DFT (r2SCAN) run on Nb₅Ni₂ [I4/mmm] finished: mean density of states in a window of roughly ±0.2 eV centred on E_F = 0.984 states/eV per atom
DFT (r2SCAN) run on MnCo₂Al [Fm-3m], (001) biaxial strain, ε = -0.75% finished: net magnetization = 1.1 μ_B/atom [expt.: unstrained MnCo2Al (Fm-3m): saturation moment per atom 1.01 μB (bulk)]